DFT results

| Compound | Symmetry | Case | Theory | Remark | Result |
|---|---|---|---|---|---|
| MoCrSi2 | P21, #4 | (001) surface plane, slab thickness = 4.7 Å | DFT-PBEsol | doubtful | density of states within about 0.2 eV of the Fermi level 0.821 states/eV per atom; largest spin moment on one atom 0.267 μB |
| ZnP2O6 | C2/c | (001) surface, 4.7 Å film | DFT-PBE | - | ionization potential 8.3 eV |
| Ta3CrSe8 | - | sheet | DFT-PBE | - | net magnetic moment 0.1 μB per atom |
| MoSSe | Cm | sheet, 1 layer | r²SCAN+D3(BJ) | - | ionization potential 5.8 eV |
| Nb4InC3 | P63/mmc, #194 | point defect Zn_In, 25% Zn doping | DFT-PBEsol | - | lattice constant a 3.136 Å; lattice constant c 24.51 Å; mean distance from the doped site to its 12 nearest neighbours 2.983 Å; change in volume per atom -1.170 % |
| HfZr2SnSe8 | C2/m, #12 | - | DFT (LDA) | doubtful: it includes the strain energy of another functional's geometry | formation energy -1.1 eV per atom |
| LiTl2InF6 | Fm-3m, #225 | point defect Sn_In, substituted fraction x = 1/4 | PBE0 | - | calculated widest gap near the Fermi level 2.618 eV; calculated gap between filled and empty levels 2.221 eV; net spin moment of the cell 1 μB; largest spin moment on one atom 0.201 μB |
| Hf2SiSn | P21/m | (010) surface, 3.9 Å film | DFT-PBEsol | - | surface energy 1.7 J/m² |
| lonsdaleite Ge | - | (0001) surface plane, 16.8 Å thick hydrogen-passivated film | DFT-PBE | - | surface energy relative to the bulk and H2 molecules 0.286 J/m² |
| Co3NiSi8 | Cmmm, #65 | - | DFT (LDA) | - | density of states within about 0.4 eV of the Fermi level 0.272 states/eV per atom |
| Ge2SiC | Pmn21, #31 | - | DFT-PBEsol | - | density of states within about 0.2 eV of the Fermi level 0.241 states/eV per atom |
| Hf2SSe3 | P3m1, #156 | neutral point defect Se_S, (0001) biaxial strain ε = -2%, 24-atom cell, relative to the pure elements | vdW-DF-cx | - | formation energy 0.8 eV |
| rutile-type IrO2 | - | point defect In_Ir, substituted fraction x = 1/8 | DFT-PBEsol | - | lattice constant a 4.523 Å; lattice constant c 3.189 Å; mean distance from the doped site to its 6 nearest neighbours 2.089 Å; change in volume per atom 2.504 % |
| CdHgZnS3 | P3m1 | neutral Cd-on-Hg antisite, 24-atom cell, from the pure elements | PBE+D3 | - | formation energy -0.8 eV |
| V2MnCo | P4/mmm | - | DFT-PBEsol | - | formation energy -0.2 eV per atom |
| GaAlSb2 | P-4m2 | - | HSE06@PBE | - | calculated widest gap near the Fermi level 1.058 eV; calculated gap between filled and empty levels 1.058 eV |
| zinc blende AlP | F-43m, #216 | (110) surface plane, slab thickness = 7.8 Å | r²SCAN+rVV10 | - | ionization potential 6.0 eV |
| Fe3Co | Cmmm, #65 | - | DFT-PBEsol | - | density of states within about 0.2 eV of the Fermi level 0.751 states/eV per atom; mean Fermi velocity 3.489 10⁵ m/s; spin polarisation near the Fermi level -11.32 %; largest spin moment on one atom 2.541 μB |
| TiNbSi4 | F222, #22 | - | DFT (LDA) | - | formation energy -0.7 eV per atom |
| NiCu | C2/m, #12 | (100) surface plane, slab thickness = 16.2 Å | DFT-PBEsol | - | work function 5.2 eV |
| K3BiO3 | P213, #198 | point defect Cd_Bi, substituted fraction x = 1/4 | MACE-MPA-0 (machine-learned potential) | - | substitution energy 2.4 eV |
| B2 NiMn | Pm-3m, #221 | point defect Pt_Ni, 25% Pt doping | DFT-PBEsol | - | density of states within about 0.4 eV of the Fermi level 0.779 states/eV per atom; spin polarisation near the Fermi level -36.66 %; net spin moment of the cell 17.17 μB; largest spin moment on one atom 3.514 μB |
| LiCoAs | P4/nmm, #129 | (001) surface plane, slab thickness = 12.1 Å | DFT (LDA) | doubtful: it includes the strain energy of another functional's geometry | surface energy 0.5 J/m² |
| Cd2SSe | P3m1, #156 | - | PET-OMAD-S (machine-learned potential) | - | formation energy -0.6 eV per atom |
| sphalerite-type CdTe | - | (110) surface plane, slab thickness = 6.9 Å | DFT-PBE | doubtful: it includes the strain energy of another functional's geometry | surface energy 0.2 J/m² |
| Zr3C2 | R-3c, #167 | (0001) surface plane, slab thickness = 8.0 Å | DFT-PBEsol | - | mean distance to the nearest neighbour 2.244 Å; distance between the film's outermost nuclei 5.111 Å; shortest distance between two atoms 2.210 Å |
| In4Ga2P3Sb3 | Pmm2, #25 | - | MACE-MPA-0 (machine-learned potential) | - | shear modulus (Hill average) 23.09 GPa; Young's modulus (Hill average) 60.48 GPa; Poisson's ratio (Hill average) 0.310; Vickers hardness (empirical estimate) 3.486 GPa |
| In2SeS | R3m, #160 | neutral point defect V_S, 28-atom supercell | optB88-vdW | - | calculated widest gap near the Fermi level 0.584 eV; calculated gap between filled and empty levels 0.584 eV |
| NiRuSi4 | P4/mmm | - | DFT-PBEsol | doubtful: the cell and its end members may not have kept one structure | energy of mixing from NiSi2 and RuSi2 in the Fm-3m structure -56.90 meV/atom |
| HfZr2Se5Te | Cm, #8 | freestanding sheet, 1 ML | PBE+D3(BJ) | - | cleavage energy 0.4 J/m² |
| TaNbAl6 | C2/m, #12 | - | DFT-PBEsol | - | lattice constant a 9.353 Å; lattice constant b 3.826 Å; lattice constant c 7.652 Å; density 5.791 g/cm³; mean distance to the nearest neighbour 2.704 Å; β of the conventional cell 114.1 ° |
| CaF2 | Fm-3m | neutral Ca vacancy, 24-atom cell, Ca-rich | MACE-MPA-0 (machine-learned potential) | - | formation energy 13.6 eV |